Computed values

| crystal | symmetry | system | functional | remark | result | experiment |
|---|---|---|---|---|---|---|
| L10 AuCu | P4/mmm | at 3 GPa | DFT-r2SCAN | - | DOS within ~0.2 eV of E<sub>F</sub> 0.289 states/eV per atom; mean magnitude of the group velocity on the Fermi surface 11.74 10⁵ m/s | - |
| LaGa<sub>2</sub> | P6/mmm | in the YGa<sub>2</sub> lattice | SCAN | - | calculated band gap 0.0 eV | unstrained LaGa2 (P6/mmm): band gap 0 eV (a metal, no gap) |
| cubic ReO3 | Pm-3m | - | DFT-PBE | - | DOS within ~0.2 eV of E<sub>F</sub> 0.217 states/eV per atom; mean magnitude of the group velocity on the Fermi surface 8.745 10⁵ m/s | - |
| BeCdSSe | P3m1 | - | PBEsol+D3(BJ) | without LO-TO splitting | highest optical phonon frequency at Γ 530 1/cm | - |